Relaxed structures from a DFT study of the aqueous cleavage of the Si-Si bond of SiH2F-SiH3 (a cluster model of silicon) by OH⁻ with N(CH3)4⁺; 3 further explicit waters, its parts already together

They can include metastable forms and fragments. Learned potentials proposed many of the starting structures.

The reactants' complex (4 C, 1 F, 24 H, 1 N, 4 O and 2 Si atoms, singlet), relaxed in B3LYP-D4 in a continuum of water:
36
pbc="F F F"
F -1.873 1.623 1.316
Si -2.777 0.48 2.079
Si -3.935 -0.787 0.476
O 2.306 0.108 2.312
C 0.295 -0.684 -0.561
N 0.289 0.107 -1.835
C 0.414 -0.826 -3.001
C 1.444 1.063 -1.833
C -0.994 0.874 -1.944
O 3.98 -0.531 0.421
O 0.858 -2.042 2.587
O 0.997 2.314 1.756
H -3.688 1.225 2.98
H -1.826 -0.327 2.878
H -4.925 -1.634 1.19
H -2.998 -1.652 -0.282
H -4.644 0.118 -0.464
H 2.789 0.268 3.135
H -0.561 -1.368 -0.57
H 0.217 0.013 0.28
H 1.236 -1.242 -0.502
H 1.358 -1.376 -2.907
H -0.436 -1.519 -2.985
H 0.407 -0.234 -3.924
H 2.373 0.487 -1.756
H 1.339 1.73 -0.969
H 1.422 1.636 -2.767
H -1.081 1.533 -1.073
H -1.825 0.159 -1.965
H -0.972 1.459 -2.87
H 4.513 -1.26 0.768
H 3.344 -0.287 1.18
H -0.033 -1.739 2.808
H 1.41 -1.19 2.5
H 1.488 1.452 1.97
H 0.084 2.047 1.571

The products' complex (4 C, 1 F, 24 H, 1 N, 4 O and 2 Si atoms, singlet), relaxed in B3LYP-D4 in a continuum of water:
36
pbc="F F F"
F -1.621 2.61 -0.918
Si -2.385 1.147 -0.894
Si -4.009 -2.485 -0.62
O -1.423 -0.01 -0.407
C 1.188 1.976 1.246
N 2.215 1.343 0.355
C 2.271 -0.13 0.629
C 1.839 1.569 -1.079
C 3.556 1.954 0.623
O 0.199 -3.16 0.675
O -0.077 -1.779 -1.778
O -1.13 -1.038 1.975
H -3.544 1.398 0.006
H -2.855 0.999 -2.298
H -3.602 -2.346 0.798
H -5.101 -3.488 -0.716
H -2.86 -2.94 -1.438
H -4.506 -1.185 -1.13
H 0.217 1.518 1.033
H 1.478 1.799 2.289
H 1.159 3.052 1.034
H 1.285 -0.559 0.427
H 3.024 -0.578 -0.03
H 2.543 -0.278 1.68
H 1.803 2.65 -1.263
H 0.857 1.119 -1.254
H 2.598 1.098 -1.715
H 3.815 1.779 1.674
H 3.497 3.03 0.418
H 4.293 1.479 -0.036
H 0.156 -2.768 -0.226
H -0.25 -2.482 1.228
H -0.72 -2.269 -2.312
H -0.619 -1.071 -1.306
H -2.003 -1.355 2.251
H -1.286 -0.6 1.079

An intermediate (4 C, 1 F, 24 H, 1 N, 4 O and 2 Si atoms, singlet), relaxed in B3LYP-D4 in a continuum of water:
36
pbc="F F F"
F 3.461 1.069 0.279
Si 2.635 0.134 -1.029
Si 2.963 -1.772 0.325
O -2.341 -0.444 -2.348
C -1.065 -0.545 1.262
N -1.15 0.889 1.687
C 0.167 1.32 2.261
C -2.221 1.041 2.723
C -1.48 1.74 0.496
O 1.722 -0.74 -2.367
O -0.399 -2.282 -1.794
O -0.138 0.858 -3.625
H 1.431 0.982 -0.836
H 3.715 0.55 -1.972
H 2.26 -1.631 1.635
H 2.499 -3.066 -0.26
H 4.407 -1.96 0.661
H -2.946 -0.858 -2.982
H -2.035 -0.845 0.849
H -0.814 -1.155 2.137
H -0.286 -0.635 0.498
H 0.391 0.684 3.126
H 0.938 1.204 1.492
H 0.085 2.369 2.568
H -3.175 0.723 2.287
H -2.27 2.095 3.022
H -1.965 0.411 3.584
H -0.691 1.608 -0.253
H -2.447 1.415 0.095
H -1.531 2.786 0.82
H 0.571 0.301 -3.22
H 2.289 -1.276 -2.942
H 0.418 -1.731 -1.962
H -0.328 -2.57 -0.872
H -1.706 -1.161 -2.097
H -0.963 0.491 -3.246
